DFT-LDA predicts that CsCl-type YZn (-2% biaxial strain parallel to (111)) (remark: without LO-TO splitting) has a highest-frequency Γ mode without LO–TO splitting of 167 cm⁻¹.